HSE06 gives a regular Si-Si bond decorated with 2 H near the Si(001)/Si₄O₅N₂ interface (1.0 Å into the Si from interface 1) (remark: one site in one model; its rebonding leaves an atom further out short of a bond; the defect moves or rebonds away from this site; this method missed its lab check) a Fermi contact coupling of 29Si at the atom carrying the most spin, charge state +1 of -115.9 MHz.
LAK ΔSCF on r2SCAN geometries predicts that an O atom (bonded to 2 Al at 1.66 to 1.70 Å with an angle of 145°; 4.0 Å into the amorphous Al2O3 from the electrode's outer plane) in a stack of Pt/a-Al₂O₃/Pt junction with (111)-oriented electrodes (remark: atoms' shifts narrowly missed their lab check; one small model of the interface; the shift's zero is unsure by a few tenths of an eV) has an O 1s binding energy shift relative to the average in amorphous Al₂O₃ at 3 to 5.5 Å from the metal of -0.86 eV.
LAK on r2SCAN geometries gives a Ga atom (neighbours O at 1.83, 1.89 and 1.93 Å; nearest metal Zn at 2.74 Å; 2.14 Å from the defect) with the most spin in its sphere at an O vacancy holding one H (charge 0; as H on metal; the missing O was bonded to 2 Ga and 1 Zn; nearest metals Zn at 1.7 Å, Ga at 2.1 Å, Ga at 2.1 Å, Ga at 3.4 Å and Zn at 3.4 Å) in amorphous GaZnO_x (Ga/Zn = 1/2) (remark: a learned potential made the glass; it may ionize in a larger cell; this form is never the stable one in HSE06) a l = 0 component of the spin population in the atom's PAW augmentation sphere of 0.169 electrons, a p-orbital spin population in the atom's PAW sphere of 0.117 electrons and a l = 2 spin population in the atom's PAW augmentation sphere of -0.001 electrons.
DD-PBE0 on HSE06 geometries gives an osmium substitutional on zirconium (Os_Zr) in monoclinic ZrO₂ (P2₁/c) (charge -3, spin 1/2, about C1 symmetry, nucleus: Zr with 7 O at 2.05 to 2.36 Å, 3.65 Å from the atom with the most spin) (remark: not checked against measurements; this charge is never the stable one) a ⁹¹Zr nuclear quadrupole coupling constant (NQCC) of 29.6 MHz.
r2SCAN on r2SCAN+rVV10 geometries gives a Ru atom (in a molecule with no bond to the surface; bonded to 7 C) of intact adsorbed tricarbonyl(2,3-dimethylbutadiene)ruthenium on amorphous Al₂O₃ bearing 7.2 OH groups per square nanometer (coverage 0.90 per nm²) (remark: one small patch, and a learned potential made the glass; the surface is metastable, as it has a lower form) a Ru Bader charge (ground state) of 0.73 e, a net Bader charge of the core-ionized ruthenium atom, core-hole charge included of 0.36 e and a ΔN_Bader of the adsorbate (core-hole state minus ground state, overestimates charge transfer) of 0.07.
HSE06 on r2SCAN geometries gives a Ga atom (bonded to 5 O; 2.88 Å from the defect) at an O vacancy holding two H (charge +2; as one H on metal and a hydroxyl; the missing O was bonded to 1 In and 2 Ga; nearest metals Ga at 1.8 Å, In at 2.2 Å, Ga at 2.5 Å, Ga at 3.4 Å and Ga at 3.8 Å) in amorphous 2:3:1 indium-gallium-zinc oxide (remark: such values missed their lab check; a learned potential made the glass) a C_Q(⁷¹Ga) of 8.9 MHz.
HSE06 ΔSCF predicts that a Si atom (bonded to 4 O at 1.59 to 1.75 Å; 2.3 Å from the defect's centre; 1.8 Å into the amorphous SiO2 from the interface) at interstitial H (charge +1; 1.4 Å into the amorphous SiO2 from the interface) in a stack of SiO2 on Si(111) (remark: atoms' shifts narrowly missed their lab check; one small model of the interface; the frozen core made Si's shifts 12% too large in test molecules) has a Si 2p chemical shift relative to the same atom in the absence of the defect of 1.45 eV.
r2SCAN gives a Zn atom (neighbours O at 1.96, 1.97, 2.00 and 2.07 Å; nearest metal Zn at 2.67 Å; 2.36 Å from the defect) at interstitial H (charge +1; as a hydroxyl; nearest metals Zn at 2.4 Å, Zn at 2.4 Å, Zn at 2.5 Å, Zn at 2.5 Å and Zn at 2.7 Å) in amorphous GaZnO_x (Ga/Zn = 1/5) (remark: not checked against measurements; a learned potential made the glass; without the cell's charged background, about 0.2 eV higher per unit of positive charge; with the core hole its sign may differ) an initial-state Zn 1s core-level binding energy shift relative to the Zn average in the defect-free film of 0.05 eV and a Zn 1s binding energy shift without final-state effects, relative to the same atom in the absence of the defect of 0.48 eV.
rev-vdW-DF2 predicts that the reaction Ir(cod)(Cp)* → Ir(Cp)* + cod* on Ir(111) precovered with 7.4 O per nm² (1.61 nm² cell, cod: 1,5-cyclooctadiene) (remark: this method missed its lab check on clean surfaces' barriers; DFT didn't follow the whole path; the clean surface's value is doubtful) has a change in apparent activation energy relative to the clean surface, both measured from the gas phase of -0.55 eV.
rev-vdW-DF2 gives the band of the O-H stretch of hydrogen-bonded OH bonded to Si (the lower in wavenumber of 2 such; one mode per cell) at the reacting site after the step O-MoCl4* + H2O → O-MoCl3(OH)* + HCl (earlier: MoCl5 binds at O-H and loses Cl as HCl) on alpha-cristobalite SiO₂ (101) surface carrying 4.9 × 10¹⁴ single silanols/cm² (1.6 nm² cell) (remark: the product may have lower forms) a mean bond distance of the stretching bonds of 0.985 Å.
HSE06//r2SCAN+rVV10 gives the removal of one surface atom as SiCl4(g) on HCl-dosed β-Si₃N₄(0001) with 6.0 nm⁻² OH and 6.0 nm⁻² NH, at HCl coverage 4.0 nm⁻² (1.50 nm² cell) (remark: not checked against measurements; a rebuilt layer, which a real surface needn't reach; an upper bound; the starting surface has a lower form) a removal energy at the easiest site found, with any ligands taken from the surface of 4.14 eV.
LAK on r2SCAN geometries gives an O atom (bonded to 2 In and 1 Ga; 3.88 Å from the defect) at interstitial H (charge -1; as H on metal; nearest metals Ga at 1.7 Å, Zn at 1.7 Å, Ga at 2.4 Å, In at 2.9 Å and In at 2.9 Å) in amorphous 3:2:1 indium-gallium-zinc oxide (remark: such values missed their lab check; a learned potential made the glass; usually not the lowest form at this charge; the sign means little, as η is near 1) a C_Q(¹⁷O) of -3.45 MHz.
PBEsol on HSE06 geometries gives Al on B's site next to Al on B's site in h-BN (P63/mmc) (at the measured lattice, charge +1, spin 1/2, about C2 symmetry, nucleus: N with 3 B at 1.43 to 1.47 Å, 2.42 Å from the atom with the most spin, mean of 2 alike) a ¹⁴N isotropic hyperfine coupling constant of 2.73 MHz, a nitrogen-14 anisotropic hyperfine parameter (A∥ − a)/2 of 1.71 MHz, a ¹⁴N nuclear quadrupole coupling constant of 0.53 MHz and a spin density integrated over the atom's Voronoi cell of 0.026 electrons.
HISS predicts that Ir on Si's site in zinc-blende SiGe (F-43m) (an ordered alloy, net spin 0 μB at charge +1 and 1 μB at charge 0) (remark: such values missed their lab check) has a relaxation energy in charge state +1, from the equilibrium geometry of charge state 0 of 0.14 eV, a Huang–Rhys factor in charge state +1, starting from the geometry of charge state 0 of 9.8, a ħΩ (charge +1, +1/0 configuration coordinate) of 14 meV, a relaxation energy in charge state 0, from the equilibrium geometry of charge state +1 of 0.14 eV, a Huang–Rhys factor in charge state 0, starting from the geometry of charge state +1 of 9.9 and a ħΩ (charge 0, +1/0 configuration coordinate) of 14 meV.
r2SCAN predicts that a Ga atom (bonded to 4 O; 3.19 Å from the defect) at an O vacancy with one H 2.2 Å away (charge -1; as H on metal; the missing O was bonded to 3 Ga; the metals nearest to the vacant site are Ga at 1.5 Å, Ga at 1.6 Å, Ga at 2.2 Å, In at 3.2 Å and Ga at 3.4 Å) in amorphous In-Ga oxide (In:Ga = 1:5) (remark: such values missed their lab check; a learned potential made the glass; metals trap two of the electrons, and in HSE06 such forms are almost never as stable as charge +1) has a C_Q(⁷¹Ga) of -18.2 MHz and an asymmetry parameter of the nuclear quadrupole interaction of 0.54.
HSE06 predicts that the zirconium-magnesium pair (Zr_Al–Mg_Al) in w-AlN (in its lowest form at each charge) (remark: not checked against measurements) has a trace of the relaxation volume tensor for q = -1, EF at the VBM of 14.1 Å³, a relaxation volume (charge state -1, electron reservoir at the CBM) of 7.1 Å³, a slope of defect formation energy vs. (001) biaxial tensile strain, charge state -1, Fermi level at VBM of -507 meV/%, a lowest slope of formation energy vs. tensile strain among defect orientations, uniaxial stress along [100], charge -1, Fermi level at the valence band maximum of -185 meV/% and a max. dE_f/dε over orientations (uniaxial stress ∥ [100], tensile ε > 0, q = -1, EF = E_VBM) of -169 meV/%.
r2SCAN predicts that tetragonal (P42/nmc) Hf0.5Zr0.5O2 with Sr on 3.12% of the cation sites and compensating vacancies on 1.56% of the O sites (clamped to the polar phase's (001) plane at -1% biaxial strain, in its own lowest orientation, one quasi-random Zr16Hf15SrO63 cell) (remark: the same calculation in r2SCAN+rVV10 missed its lab check; the tetragonal cell has distorted in this method) has a relative energy with respect to the ferroelectric Pca2_1 film of 39.9 meV per formula unit.
detailed balance with unit sticking on r2SCAN+rVV10//rev-vdW-DF2 gives Co(acac)3 adsorbed on Co(0001) (acac: acetylacetonate) (remark: the same calculation in rev-vdW-DF2 missed its lab check on binding energies; its magnetic state may differ from rev-vdW-DF2's) a base-10 logarithm of the desorption rate constant in s⁻¹ at 200 °C of -15.9, a base-10 logarithm of the desorption rate constant in s⁻¹ at 300 °C of -9.4 and a base-10 logarithm of the desorption rate constant in s⁻¹ at 400 °C of -4.8.
RPBE ΔSCF on r2SCAN+rVV10 geometries gives a surface Rh atom (bonded to 9 Rh, and to S of the adsorbate; 0.1 Å above the adsorbate-free surface's top heavy atom; one of 2 alike) beside intact adsorbed MeSH on pristine Rh(111) (coverage 1.01 per nm²) (remark: its lab check passed, but had no case like this; at best metastable, as a reacted form is lower) a Rh 3d5/2 BE (vs. EF, one-point calibration to experiment) of 307.09 eV and a Rh 3d5/2 CLS relative to the substrate component of -0.13 eV.
r2SCAN+rVV10 gives an isolated Co adatom on strained Ti(0001) (in-plane εxx = εyy = −3%) (remark: not checked against measurements; probably depends on the cell's size; functionals disagree on its spin; the clean slab's structure differs between functionals) a minimum activation energy for surface diffusion by hopping of 0.098 eV.
r2SCAN predicts that a cobalt substitutional on zinc (Co_Zn) in rhombohedral ZnInGaO₄ (R3m) (ordered model, neutral, 3 unpaired electrons) has a distance between Co and its 3 nearest O neighbours of 2.00 Å, a radial force constant kr between Co and each of its 3 nearest O neighbours of 5.3 eV/Å², an interatomic distance r(Co–O) to the 4th closest O atom of 2.00 Å, a spring constant along the line from cobalt to the 4th closest oxygen atom of 4.6 eV/Å², an interatomic distance r(Co–O) to the 5th closest O atom of 2.38 Å and a spring constant along the line from cobalt to the 5th closest oxygen atom of -0.6 eV/Å².
HSE06 gives Lu_W in free-standing monolayer 2H-WSe₂ (remark: not checked against measurements) a neutral defect formation energy referenced to hcp Lu and bcc W of 0.06 eV.
HSE06 on r2SCAN geometries gives an O atom (bonded to 3 Zn at 1.90 to 1.93 Å) in amorphous Ga-Zn oxide (Ga:Zn = 1:1) (defect-free, quenched sample 6) (remark: such values missed their lab check; a learned potential made the glass) a C_Q(¹⁷O) of 3.44 MHz.
HSE06 on r2SCAN geometries predicts that diamond (Fd-3m) with Sb on 1.56% of the C sites (2.8×10²¹ cm⁻³) (periodic array of neutral dopants, at the undoped r2SCAN lattice, no spin-orbit coupling) (remark: this method missed its lab check) has an electron Drude effective mass of 0.436 m0 and an unscreened plasma energy ħω_p of 2.96 eV.
rev-vdW-DF2 predicts that an ordered monolayer of the phosphonic acid C8H19O3P (R-PO(OH)2 → RPO3H* + ½ H2, R = octyl) on bare θ-TaN(0001), ending in Ta (4.48 molecules per nm², 1 per cell) (remark: this kind of calculation missed its lab check; such tilts were far too large) has an angle between the chain axis and the surface normal of 39 °.
RPBE predicts that cubic BAs (F-43m) (in shear on (001) along [110], other stresses relaxed) (remark: the same calculation in r2SCAN missed its lab check) has a theoretical strength in shear τth (first local maximum of the Cauchy stress) of 25.8 GPa.
RPBE gives an individual Au atom on an uncovered NiAl(110) substrate (unreacted with the surface) (remark: the same calculation in r2SCAN+rVV10 missed its lab check) an adsorption energy relative to the isolated gas-phase atom (positive = exothermic) of 2.60 eV.
r2SCAN+rVV10 gives the reaction Ge-O + HBr → Ge-Br + H-O of one molecule with one Ge-O bond in a-GeO₂ (at one 1.74 Å bond picked for a low product, with the attacked Ge bonded to 4 O, and the leaving O to 2 Ge at an angle of 136° to the bond, with the molecule beside it, before it reacts) (remark: a learned potential made the glass) a Ge–O distance (attacked atom to leaving atom) of 1.74 Å, a Ge–Br distance (attacked atom to the molecule's Br) of 4.08 Å, a distance of the transferred hydrogen atom from the molecule's bromine atom of 1.43 Å and a separation between the departing oxygen and the hydrogen being transferred of 2.41 Å.
r2SCAN-D4//ωB97X-D3(BJ) gives the bimolecular gas-phase addition step CH₃OH + OsO₄ → OsO₃(CH₃O)(OH) (remark: not checked against measurements) an enthalpy change of the reaction at 298 K of 44.0 kJ/mol.
r2SCAN + harmonic transition-state theory gives C migration by the interstitial mechanism in Ni2Al3 (P-3m1) (in the slowest direction, along [001]) (remark: not checked against measurements) a log₁₀ of the diffusivity prefactor in m²/s at 400 °C of -6.5.
CCSD(T)//ωB97X-D3(BJ) gives the gas-phase ligand exchange RuOF4 + AlH(CH3)2 → RuH(O)F3 + Al(CH3)2F (remark: not checked against measurements; a species has a lower, rearranged form) an enthalpy change of the reaction at 298 K of -241.4 kJ/mol.
HISS gives interstitial O in amorphous Ga-Zn oxide (Ga:Zn = 5:1) (at a site where it rests at charge 0 as a peroxide ion, with O bonded to Ga at 1.98 Å, Zn at 2.02 Å, and O bonded to Ga at 1.89 Å, Zn at 2.06 Å) (remark: a learned potential made the glass; not checked against measurements, and a related check on crystals missed; a single hole may be bound too weakly; one site in one model) a transition level ε(-/2-) measured down from the CBM of 2.51 eV and a transition level ε(-/2-) measured from the VBM of 1.93 eV.